r2SCAN meta-GGA run on Pt2 Se5 Ta2 Te3 [P3m1], neutral lithium interstitial defect, 36-atom cell, chemical potentials of the pure elements (remark: doubtful: it includes the strain energy of another functional's geometry) finished: energy of formation = -1.19 eV
DFT (PBEsol) run on Ga5 In1 Sb6 [R3], neutral interstitial gallium, 24-atom cell, chemical potentials of the pure elements (remark: doubtful) finished: energy of formation = 1.15 eV